Calculated properties

According to PBEsol, tetragonal Cs₂POF₅ (I4mm) has an electron effective mass m* of 0.54 m0.
At the rVV10 level, rhombohedral CGa₄Cl₆O (R3m) shows an electron effective mass m* of 1.55 m0.
At the PBEsol+D3(BJ) level, tetragonal ordered RbBr₀.₂I₀.₈ (I4/mmm) shows an electron effective mass m* of 0.33 m0.
According to HSE03, Ba4SSe3 (P4/mmm) (remark: doubtful) has an electron effective mass m* of 0.42 m0.
At the optB88-vdW level, Rb5NaH6 (P-62m) shows an electron effective mass m* of 0.62 m0.
According to r2SCAN, tetragonal Na₂CuPS₄ (I-42m) has an electron effective mass m* of 0.58 m0.
According to TM, rhombohedral ordered Mg₀.₈Cd₀.₂S (R3m) has an electron effective mass m* of 0.27 m0.
According to r2SCAN, cubic KTl₂AlF₆ (Fm-3m) has an electron effective mass m* of 0.51 m0.
At the HSE06 level, MgCu2HfTe4 (I-42m) (remark: doubtful) shows an electron effective mass m* of 0.45 m0.
According to rMGGAC, tetragonal BeCdGe₂As₄ (I-4) has an electron effective mass m* of 0.24 m0.
According to GAM, monoclinic CaLaLiS₃ (C2/m) has an electron effective mass m* of 1.01 m0.
According to optB86b-vdW, cubic CdThF₆ (Fm-3m) has an electron effective mass m* of 0.71 m0.
According to PBEsol, monoclinic Pb₆S₂Se₃Te (C2/m) (remark: doubtful: the gap is so narrow that the bands may be inverted) has an electron effective mass m* of 0.12 m0.
According to PBEsol, tetragonal CsInTe₂ (I-4m2) has an electron effective mass m* of 0.13 m0.
At the MS1 level, tetragonal Rb₂NaNbSe₄ (I-42m) shows an electron effective mass m* of 0.90 m0.
At the PBEsol level, trigonal SrCaPCl (P3m1) shows an electron effective mass m* of 0.70 m0.